DFT results

harmonic transition-state theory on r2SCAN+rVV10//rev-vdW-DF2 run on Mo(CH2CCH2)* → Mo* + CH2CCH2* on the Mo(111) surface (remark: the same calculation in rev-vdW-DF2 missed its lab check on barriers; the saddle has no imaginary mode on a rigid slab) finished: log10 of the forward rate constant in s⁻¹ (200 °C) = 4.8, log10 of the forward rate constant in s⁻¹ (300 °C) = 6.3, log10 of the forward rate constant in s⁻¹ (400 °C) = 7.4, log10 of the backward rate constant in s⁻¹ (300 °C, per site at unit coverages) = 8.7
harmonic transition-state theory on optB88-vdW//rev-vdW-DF2 run on RuO(CH2CHCH2)(ads) → RuO(ads) + CH2CHCH2(ads) on Ru(0001) (remark: the same calculation in rev-vdW-DF2 missed its lab check on barriers) finished: log10 of the forward rate constant in s⁻¹ (200 °C) = 5.3, log10 of the forward rate constant in s⁻¹ (300 °C) = 6.6, log10 of the forward rate constant in s⁻¹ (400 °C) = 7.5, log10 of the backward rate constant in s⁻¹ (300 °C, per site at unit coverages) = 7.6